{"compound": "tetragonal Na3Ba(O2)4", "space_group": "No. 139", "method": "DFT-r2SCAN", "formation energy [eV per atom]": -1.11}
{"compound": "rhombohedral Li5H4F", "space_group": "No. 166", "method": "DFT-r2SCAN", "formation energy [eV per atom]": -1.00}